| formula | symmetry | method | remark | result |
|---|---|---|---|---|
| CsAgF3 | I4/mmm, #139 | r²SCAN | - | nearest neighbours (Ag–F) 2.08 Å; nearest neighbours (Cs–F) 3.12 Å |
| AmIBr | Pnma | HSE06 | - | calculated least direct gap 2.10 eV |
| C12H12Br4CuN2 | P-1, #2 | r2SCAN+rVV10 | - | hole mass (at 3° from a) 17 m_e; hole mass (at 10° from c) 24 m_e |
| KCu2TeCl8 | P-1 | r2SCAN+rVV10 | - | formation energy -1.00 eV/atom |
| BaYInBr6 | P-31c, #163 | r2SCAN+rVV10 | - | field gradient Vzz (In) 1.55 ×10²¹ V/m²; field gradient's asymmetry (In) 0.00; quadrupole coupling size (In) 29.0 MHz; highest NQR line (In) 4.83 MHz; field gradient Vzz (Br) 8.91 ×10²¹ V/m²; field gradient's asymmetry (Br) 0.97 |
| Au8GaAl2 | C2/m, #12 | r²SCAN | - | reflectance (450 nm) 65 %; reflectance (550 nm) 67 %; reflectance (633 nm) 67 %; reflectance (650 nm) 67 % |
| NaB6C6N12H30I | R-3 | r2SCAN+rVV10 shifted to the HSE06 gap | - | refractive index at 589 nm (across c) 1.59; refractive index at 589 nm (along c) 1.75 |
| Sr2MgAg3Sn4 | P-4m2, #115 | r²SCAN | metallic, and in good metals electrons carry most of the heat | bulk over shear modulus 2.73; longitudinal sound speed 3.52 km/s; transverse sound speed 1.75 km/s; mean sound speed 1.96 km/s; Debye temperature 197 K; minimum lattice thermal conductivity 0.45 W/(m K) |